We ran PET-OMAD-S (machine-learned potential) on TiReMoS₃Se₃ (Cm, #8) (remark: doubtful: it includes the strain energy of another functional's geometry) and found that its enthalpy of mixing ΔH_mix from the Cm end members TiMo₂S₃Se₃ and TiRe₂S₃Se₃ is -21.41 meV per atom.